First-principles data

## PbSnSSe (R3m)
MACE-MPA-0 (machine-learned potential) results
average volume per atom: 27.5 Å³ per atom

## Bi2S2Te (Fmmm)
SevenNet-l3i5 (machine-learned potential) results
average volume per atom: 27.7 Å³ per atom

## Cs₂RbI₃ (Immm)
SevenNet-0 (machine-learned potential) results
average volume per atom: 57.2 Å³ per atom

## MnP-type MoAs
HSEsol results
average volume per atom: 15.6 Å³ per atom